## Sr2AgCuS4 in C2/m
DFT-PBEsol results
average volume per atom: 23.1 Å³ per atom